First-principles data

At the r2SCAN meta-GGA level, PuPt5 (P6/mmm) shows a ΔHf of -0.68 eV/atom. As measured, PuPt5 (phase not stated) has a formation enthalpy of -265 kJ/mol (298 K, Knudsen effusion mass spectrometry).